PBEsol on HSE06 geometries gives As on Ge's site in rutile GeO2 (P42/mnm) (charge 0, spin 1/2, about D2h symmetry, nucleus: Ge with 6 O at 1.86 to 1.91 Å, 3.45 Å from the atom with the most spin, mean of 4 alike) (remark: this charge is never the stable one) a quadrupole coupling eQVzz/h of ⁷³Ge of 16.8 MHz and a net spin on the atom (in its Voronoi cell) of 0.007 electrons.